Simulation summary

Sr3VN3 [Cmcm, #63] was studied in HSE06, where its calculated smallest direct gap equals 2.229 eV.

C13H6F3I2N [P212121] (at 6 GPa) was studied in r2SCAN+D3(BJ) (remark: doubtful: the cell isn't fully relaxed), where its mean electron mass equals 3.07 m_e.

Within PBEsol, ZrMoSi2C4 [P3m1] (remark: without LO-TO splitting) is found to have a top optical phonon of 792 cm-1.

CdAlBSnO6 [R3] was studied in HSE06, where its calculated band gap equals 3.82 eV.

Sn4SO7 [R3, #146] was studied in revTPSS (remark: doubtful: it includes the strain energy of another functional's geometry), where its energy of formation equals -1.43 eV/atom.

Within PBEsol, Ga4AlAsP4 [Imm2, #44] is found to have an energy of formation of -0.41 eV/atom.

Within mBEEF, Ti3VS6 [R-3, #148] is found to have a net moment of 0.23 μB/atom.

VNiGa [P6_3/mmc, #194] was studied in r2SCAN+rVV10, where its density of states within about 0.2 eV of the Fermi level equals 0.934 states/eV per atom.

Within SevenNet-l3i5 (machine-learned potential), InAl4PSb4 [I-4, #82] (at 1 GPa) is found to have a volume of 28.7 Å³/atom.

PbHg2S2Se [Cmc2_1, #36] was studied in PET-OMat-S (machine-learned potential), where its volume equals 30.8 Å³/atom.

Within PBEsol, Ba2ScTaO6 [P4/mmm, #123] is found to have a lattice constant a of 4.085 Å, a lattice constant c of 8.278 Å, a density of 7.172 g/cm³, a mean distance to the nearest neighbour of 2.163 Å, a shortest distance from O to its first shell of neighbours of 1.949 Å and a longest distance from O to its first shell of neighbours of 2.190 Å.

CS2 [P42/mnm] was studied in rVV10 (remark: doubtful: two programs disagree under rVV10), where its Poisson's ratio (Hill average) equals 0.391.